Ag4Ca4Cl3ITe4 (Cm) | SevenNet-l3i5+D3(BJ) (machine-learned potential) (remark: doubtful: the cell and its end members may not have kept one structure) | ΔH_mix relative to CaAgTeI (R-3m) and CaAgTeCl (R-3m): 18.54 meV/atom